According to DFT-r2SCAN, Zr₂CN (R3̄m) has a calculated energy gap of 0.00 eV.